Formula, Space group, System, Functional, Remark, Result
Rb2ClBr, P4/mmm, -1.5% biaxial strain in the (001) plane, GGA-PBE, -, total energy per atom referenced to zero strain 1.977 meV per atom; avg. in-plane stress (+ = tension) -0.624 GPa
Hf2ScLaO7, #5, -0.8% uniaxial deformation along [010], CHGNet 0.3.0 (machine-learned potential), -, total energy per atom referenced to zero strain 0.166 meV per atom; uniaxial stress σ (positive in tension) -0.401 GPa
Ti2SrCaO6, #25, -1% biaxial strain parallel to (001), rigid-ion Morse (force field), doubtful, total energy per atom referenced to zero strain 2.103 meV per atom; avg. in-plane stress (+ = tension) -2.907 GPa
ZnNi2O4, Imma, -0.75% uniaxial strain along [100], MACE-MPA-0 (machine-learned potential), doubtful, total energy per atom referenced to zero strain -0.453 meV per atom; uniaxial stress σ (positive in tension) 1.431 GPa
ZnCdTe2, #160, -4.5% biaxial (0001) strain at constant perpendicular cell length, SevenNet-0+D3(BJ) (machine-learned potential), -, total energy per atom referenced to zero strain 42.40 meV per atom; avg. in-plane stress (+ = tension) -5.250 GPa
β-FeB, Pnma, "-2.25% biaxial strain in the (001) plane, other dimensions held", PET-OMat-S (machine-learned potential), -, total energy per atom referenced to zero strain 15.72 meV per atom; avg. in-plane stress (+ = tension) -14.91 GPa
t-selenium, -, -1% biaxial strain parallel to (0001), vdW-DF-cx, -, total energy per atom referenced to zero strain 0.637 meV per atom; avg. in-plane stress (+ = tension) -0.441 GPa
europium telluride (EuTe), #225, -2% uniaxial deformation along [111], PET-OMat-S (machine-learned potential), -, total energy per atom referenced to zero strain 1.724 meV per atom; uniaxial stress σ (positive in tension) -0.759 GPa
δ-WN, P-6m2, +2.4% uniaxial strain along [1-100], PET-MAD-S 1.6 (machine-learned potential), -, total energy per atom referenced to zero strain 7.193 meV per atom; uniaxial stress σ (positive in tension) 9.125 GPa
ZrPCl, #156, -1.2% biaxial strain parallel to (0001), PBE+D3(BJ), -, total energy per atom referenced to zero strain 3.111 meV per atom; avg. in-plane stress (+ = tension) -1.574 GPa
β-VLiAsO5, -, "+1.5% strain along [100], no Poisson relaxation", SevenNet-0 (machine-learned potential), -, total energy per atom referenced to zero strain 0.606 meV per atom; uniaxial stress σ (positive in tension) 1.019 GPa
ZnCd2STe2, #44, +1% biaxial strain parallel to (001), LDA, -, total energy per atom referenced to zero strain 0.842 meV per atom; avg. in-plane stress (+ = tension) 0.536 GPa
beta-magnesium pyrophosphate, #12, -0.8% biaxial strain parallel to (001), MACE-MPA-0 (machine-learned potential), -, total energy per atom referenced to zero strain 0.816 meV per atom; avg. in-plane stress (+ = tension) -1.500 GPa
WZrHf2C4, #12, -1.5% biaxial strain parallel to (100), SevenNet-l3i5 (machine-learned potential), -, total energy per atom referenced to zero strain 7.973 meV per atom; avg. in-plane stress (+ = tension) -7.119 GPa
Ba4PbSn5O15, P4/mmm, +4.5% shear strain between [100] and [001], LDA, -, total energy per atom referenced to zero strain 8.118 meV per atom; shearing stress (τ) 4.269 GPa
Ti2ZrBa3O9, #123, -3.6% biaxial (001) strain at constant perpendicular cell length, GGA-PBEsol, -, total energy per atom referenced to zero strain 51.84 meV per atom; avg. in-plane stress (+ = tension) -18.71 GPa
AlGaInSb3, #156, +1.5% uniaxial deformation along [1-100], GGA-PBE, -, total energy per atom referenced to zero strain 1.344 meV per atom; uniaxial stress σ (positive in tension) 0.937 GPa
Ti7HfSi8, #6, +0.5% uniaxial deformation along [010], MACE-MPA-0 (machine-learned potential), -, total energy per atom referenced to zero strain 0.217 meV per atom; uniaxial stress σ (positive in tension) 0.935 GPa
Sn5Ge2Si3, R3m, +3% uniaxial strain along [0001], PET-MAD-S 1.6 (machine-learned potential), -, total energy per atom referenced to zero strain 7.106 meV per atom; uniaxial stress σ (positive in tension) 2.629 GPa
IrRu3O8, #10, strained +1.5% in shear between [100] and [001], GFN1-xTB (tight binding), -, total energy per atom referenced to zero strain 0.675 meV per atom; shearing stress (τ) 1.588 GPa
NbZr2Hf2N5, #139, +2% biaxial strain parallel to (110), PET-OMat-S (machine-learned potential), -, total energy per atom referenced to zero strain 15.96 meV per atom; avg. in-plane stress (+ = tension) 10.33 GPa
Ga4SeS3, -, "2D form, -1.6% in-plane uniaxial strain perpendicular to the shortest lattice vector", GGA-PBEsol, -, total energy per atom referenced to zero strain 1.973 meV per atom; uniaxial stress as force per unit width (positive for tension) -1.259 N/m
Mg2SSe, #115, +0.5% uniaxial deformation along [110], GGA-PBEsol, -, total energy per atom referenced to zero strain 0.049 meV per atom; uniaxial stress σ (positive in tension) 0.134 GPa
wurtzite indium antimonide, #186, strained +2.25% in shear between [0001] and [11-20], r²SCAN, -, total energy per atom referenced to zero strain 0.928 meV per atom; shearing stress (τ) 0.384 GPa
AuCu3Sn4, C2/m, +4.5% shear strain between [010] and [100], PET-OMAD-S (machine-learned potential), -, total energy per atom referenced to zero strain 4.477 meV per atom; shearing stress (τ) 1.641 GPa
iron (Fe), #139, strained +3.38% in shear between [110] and [001], SevenNet-0 (machine-learned potential), doubtful, total energy per atom referenced to zero strain 5.280 meV per atom; shearing stress (τ) 4.611 GPa
Mo2SSe3, -, "2D form, uniaxial strain of +3% parallel to the shortest primitive vector", GFN1-xTB (tight binding), -, total energy per atom referenced to zero strain 6.275 meV per atom; uniaxial stress as force per unit width (positive for tension) 2.009 N/m
SnAgNi2, #225, +0.8% biaxial strain parallel to (111), PET-OMat-S (machine-learned potential), -, total energy per atom referenced to zero strain 1.409 meV per atom; avg. in-plane stress (+ = tension) 1.909 GPa
CrFeO3, R32, "+2.25% biaxial strain in the (11-20) plane, other dimensions held", PET-OMat-S (machine-learned potential), -, total energy per atom referenced to zero strain 13.79 meV per atom; avg. in-plane stress (+ = tension) 8.977 GPa
wurtzite cadmium telluride, #186, -1% uniaxial deformation along [0001], PBE+D3(BJ), -, total energy per atom referenced to zero strain 0.544 meV per atom; uniaxial stress σ (positive in tension) -0.496 GPa
Ni6CoMn, #123, "-3% strain along [110], no Poisson relaxation", PET-OMat-S (machine-learned potential), -, total energy per atom referenced to zero strain 11.23 meV per atom; uniaxial stress σ (positive in tension) -11.48 GPa
InAu3Sb, #10, -3% uniaxial deformation along [001], GGA-PBEsol, doubtful, total energy per atom referenced to zero strain 3.657 meV per atom